{"compound": "Sr2SnSbAs", "space_group": "P2_1/m", "method": "r²SCAN+rVV10", "centroid of the Sr-projected phonon DOS [1/cm]": 105, "centroid of the Sn-projected phonon DOS [1/cm]": 109, "centroid of the Sb-projected phonon DOS [1/cm]": 96, "centroid of the As-projected phonon DOS [1/cm]": 140}
{"compound": "NiCo2SiO4", "space_group": "Cm", "method": "r²SCAN+U", "centroid of the Ni-projected phonon DOS [1/cm]": 171, "centroid of the Co-projected phonon DOS [1/cm]": 176, "centroid of the Si-projected phonon DOS [1/cm]": 564, "centroid of the O-projected phonon DOS [1/cm]": 486}
{"compound": "CaMgSe2", "space_group": "R-3m", "method": "r²SCAN", "centroid of the Ca-projected phonon DOS [1/cm]": 181, "centroid of the Mg-projected phonon DOS [1/cm]": 188, "centroid of the Se-projected phonon DOS [1/cm]": 132}
{"compound": "Eu2Sn2O7 pyrochlore", "method": "r²SCAN", "centroid of the Eu-projected phonon DOS [1/cm]": 131, "centroid of the Sn-projected phonon DOS [1/cm]": 217, "centroid of the O-projected phonon DOS [1/cm]": 423}
{"compound": "Ba3CoSb2O9", "space_group": "P-3m1", "method": "r²SCAN+U", "centroid of the Ba-projected phonon DOS [1/cm]": 114, "centroid of the Co-projected phonon DOS [1/cm]": 189, "centroid of the Sb-projected phonon DOS [1/cm]": 236, "centroid of the O-projected phonon DOS [1/cm]": 378}
{"compound": "Ba4PbCl10", "space_group": "R-3m", "method": "r²SCAN+rVV10", "centroid of the Ba-projected phonon DOS [1/cm]": 87, "centroid of the Pb-projected phonon DOS [1/cm]": 49, "centroid of the Cl-projected phonon DOS [1/cm]": 144}
{"compound": "CaCu5-type YFe5", "method": "r²SCAN", "centroid of the Y-projected phonon DOS [1/cm]": 139, "centroid of the Fe-projected phonon DOS [1/cm]": 185}
{"compound": "AgMg(CO3)2", "space_group": "P-1", "method": "r²SCAN", "centroid of the Ag-projected phonon DOS [1/cm]": 136, "centroid of the Mg-projected phonon DOS [1/cm]": 305, "centroid of the C-projected phonon DOS [1/cm]": 996, "centroid of the O-projected phonon DOS [1/cm]": 523}